Compound, Symmetry, Functional, Result
cubic Ge(110) on top of orthorhombic RuSb₂(110), -, r²SCAN+rVV10, work of separation 1.38 J/m²; shortest distance across 2.59 Å; interface dipole 0.300 eV
monoclinic Li₂Pd₅P₃, "C2/c, no. 15", DFT-r2SCAN, formation energy -0.60 eV per atom